DFT results

Formula	Space group	Case	Functional	Result
ordered PtS0.8Se1.2	P3m1	neutral lithium interstitial, 60 atoms per supercell, pure elements as reference	r2SCAN+D3(BJ)	energy of formation -1.22 eV
GdNiO3	Pnma	(100) surface, 5.5 Å film	HISS	largest local magnetic moment (spin contribution) 6.921 μ_B